Simulation summary

Task: estimate the DFT (PBEsol) result for substitutional tantalum on the titanium site (TaTi) in TiNbAlC (P-3m1) (1 out of 8) (remark: doubtful).
Answer: substitution energy 0.11 eV

Task: estimate the DFT (r2SCAN) result for substitutional silicon on the phosphorus site (SiP) (site 3 of 4) in In4P2AsSb (Cm) (1 out of 8).
Answer: substitution energy 1.59 eV

Task: estimate the DFT (r2SCAN) result for substitutional palladium on the rhodium site (PdRh) in HfRhCoIn (I-4m2) (1 out of 8).
Answer: substitution energy 0.33 eV

Q: What does DFT (PBEsol) give for substitutional vanadium on the hafnium site in a sheet of Hf3S4Se2 (1 out of 12)?
A: The substitution energy is 2.74 eV.